Hf4Zr3C7 (R-3m), neutral Zr vacancy (site 1 of 2), 42-atom cell, from the pure elements by GGA-PBEsol → formation energy E$_f$ 9.7 eV
orthorhombic ordered W$_{0.75}$Mo$_{0.25}$S$_{0.5}$Te$_{1.5}$ (Pmm2), neutral S-on-W antisite defect (site 2 of 3), 48-atom supercell, elemental reference states by optPBE-vdW (remark: doubtful: it includes the strain energy of another functional's geometry) → formation energy E$_f$ 3.6 eV
monoclinic Sn$_3$HfS$_6$Se$_2$ (C2/m), neutral S-site vacancy (next to 3 Sn), 24-atom supercell, elemental reference states by r²SCAN → formation energy E$_f$ 1.7 eV
cubic AuNi$_4$Sc (F$\bar{4}$3m), neutral Ni-on-Au antisite defect, 24-atom supercell, elemental reference states by GGA-PBEsol → formation energy E$_f$ 1.0 eV
trigonal ordered Ga$_{0.5}$Al$_{0.5}$P (P3m1), neutral H in an interstitial position, 36-atom supercell, elemental reference states by GGA-PBEsol → formation energy E$_f$ 1.7 eV
tetragonal ordered SrPt$_2$Ga$_{0.5}$Al$_{1.5}$ (P$\bar{4}$m2), neutral Pt-site vacancy (site 2 of 3), 30-atom supercell, elemental reference states by GGA-PBEsol → formation energy E$_f$ 1.8 eV
tetragonal AgLaMgSi$_2$ (I$\bar{4}$m2), neutral Si-on-Mg antisite defect, 25-atom supercell, elemental reference states by HSE (remark: doubtful: it includes the strain energy of another functional's geometry) → formation energy E$_f$ 1.4 eV
rhombohedral Al$_3$B$_2$P$_3$As$_2$ (R3m), neutral Al-site vacancy (next to 4 P), 70-atom supercell, elemental reference states by GGA-PBEsol (remark: doubtful) → formation energy E$_f$ 2.7 eV
rhombohedral Al$_2$Au$_4$ScMg (R$\bar{3}$m), neutral Al-on-Au antisite defect (next to 4 Al, 6 Au, 3 Mg and 1 Sc), 32-atom supercell, elemental reference states by r²SCAN+rVV10 (remark: doubtful: it includes the strain energy of another functional's geometry) → formation energy E$_f$ 0.7 eV
monoclinic AuCsSe$_2$S (C2/c), neutral Se-site vacancy, 30-atom supercell, elemental reference states by r²SCAN+SOC (remark: doubtful: it includes the strain energy of another functional's geometry) → formation energy E$_f$ 0.4 eV
hexagonal NbHf$_5$N$_6$ (P$\bar{6}$m2), neutral Nb-site vacancy, 48-atom supercell, elemental reference states by r²SCAN → formation energy E$_f$ 2.9 eV
trigonal Hf$_3$Se$_2$Te$_4$ (P3m1), neutral Hf-site vacancy (site 2 of 3), 36-atom supercell, elemental reference states by rev-vdW-DF2 → formation energy E$_f$ 4.3 eV
tetragonal GaIr$_4$La$_2$Si$_3$ (P$\bar{4}$m2), neutral Si-site vacancy (5-fold site), 30-atom supercell, elemental reference states by GGA-PBEsol → formation energy E$_f$ 3.8 eV
orthorhombic ZrHf$_2$N (Pnna), neutral Zr interstitial, 32-atom supercell, elemental reference states by PET-OMat-S (machine-learned potential) → formation energy E$_f$ 4.2 eV
tetragonal Pd$_{14}$CrV (P4/mmm), neutral Pd-site vacancy (site 5 of 5), 32-atom supercell, elemental reference states by GGA-PBEsol (remark: doubtful) → formation energy E$_f$ 1.7 eV
trigonal Al$_9$Cu$_4$Ni$_2$ (P$\bar{3}$m1), neutral Al-on-Cu antisite defect (next to 8 Al and 3 Cu), 45-atom supercell, elemental reference states by HSE (remark: doubtful: it includes the strain energy of another functional's geometry) → formation energy E$_f$ 2.1 eV
SnGeSe2 (Cm), neutral Sn vacancy (site 2 of 4), 48-atom cell, from the pure elements by HSE (remark: doubtful: it includes the strain energy of another functional's geometry) → formation energy E$_f$ 0.7 eV
triclinic WSe$_6$ICl$_6$ (P$\bar{1}$), neutral Se-site vacancy (site 3 of 3), 28-atom supercell, elemental reference states by r²SCAN+D3(BJ) → formation energy E$_f$ 0.4 eV
monoclinic Ga$_7$P$_4$As$_3$ (Cm), neutral As-on-Ga antisite defect (site 7 of 7), 42-atom supercell, elemental reference states by GGA-PBEsol → formation energy E$_f$ 2.3 eV
tetragonal La$_8$Si$_5$As (I$\bar{4}$), neutral Si-site vacancy (site 1 of 2), 28-atom supercell, elemental reference states by PET-OMat-S (machine-learned potential) → formation energy E$_f$ 1.7 eV
monoclinic In$_8$N$_3$Sb$_5$ (Cm), neutral In-site vacancy (site 1 of 8), 48-atom supercell, elemental reference states by LDA (remark: doubtful: it includes the strain energy of another functional's geometry) → formation energy E$_f$ 1.0 eV
B4PAsSb2 (I-42m), neutral Sb-on-P antisite, 40-atom cell, from the pure elements by GGA-PBEsol → formation energy E$_f$ 1.4 eV
triclinic Sn$_3$Ta$_2$Se$_{10}$ (P$\bar{1}$), neutral Se-site vacancy (site 2 of 5), 30-atom supercell, elemental reference states by vdW-DF-cx (remark: doubtful: it includes the strain energy of another functional's geometry) → formation energy E$_f$ 2.3 eV
trigonal CoZr$_6$Si$_2$ (P31m), neutral Si-site vacancy, 27-atom supercell, elemental reference states by GGA-PBEsol → formation energy E$_f$ 3.8 eV
Nb5Fe4Si4 (I4/m), neutral Fe-on-Si antisite, 26-atom cell, from the pure elements by TM (remark: doubtful: it includes the strain energy of another functional's geometry) → formation energy E$_f$ 3.6 eV
monoclinic ordered In$_{0.25}$Al$_{0.75}$N (P2$_1$), neutral Al-on-In antisite defect, 32-atom supercell, elemental reference states by GGA-PBEsol → formation energy E$_f$ -2.9 eV
RbNaAgSb (P21/m), neutral Rb interstitial, 32-atom cell, from the pure elements by r²SCAN → formation energy E$_f$ 1.4 eV
CaPd4Au8 (C2/m), neutral Au vacancy (10-fold site), 26-atom cell, from the pure elements by BLYP (remark: doubtful: it includes the strain energy of another functional's geometry) → formation energy E$_f$ 0.2 eV
Mg2Sc3Hf (P4/mmm), neutral Mg vacancy, 24-atom cell, from the pure elements by rev-vdW-DF2 (remark: doubtful: it includes the strain energy of another functional's geometry) → formation energy E$_f$ 1.8 eV
tetragonal Cu$_2$BaP$_2$ (P4/nmm), neutral H in an interstitial position, 30-atom supercell, elemental reference states by r²SCAN → formation energy E$_f$ 0.1 eV
trigonal TiHf$_2$Te$_6$ (P$\bar{3}$m1), neutral Te-site vacancy (site 2 of 3), 36-atom supercell, elemental reference states by SCAN (remark: doubtful: it includes the strain energy of another functional's geometry) → formation energy E$_f$ 2.3 eV
Mg4Pt2GaSi (P-6m2), neutral Pt vacancy (next to 3 Ga), 32-atom cell, from the pure elements by r²SCAN (remark: doubtful) → formation energy E$_f$ 4.2 eV